Ca2BeReN4 (I-4) / HSE06 / calculated band gap: 0.7 eV
NBrCl4 (R3m) / r2SCAN+D4 / magnetic moment: 0.0 μB/atom
RbCoF4 (P4/mmm) / r2SCAN / magnetic moment: 0.0 μB/atom
Na4GeO4 (P-43m) / PBEsol / calculated band gap: 2.2 eV
RbPbCl3 (Cmmm) / r2SCAN+rVV10 / volume: 28 Å³/atom
ZnCoMoCl7 (Cmc2_1) / PBE / formation energy: -0.9 eV/atom
LiCaF3 (Pnma) / r2SCAN / magnetic moment: 0.0 μB/atom
LiMn3O6 (P2/m) / r2SCAN+U / largest atomic moment: 3.26 μB / magnetisation: 0.78 T / lead of parallel spins over the best other order: -11.3 meV per magnetic atom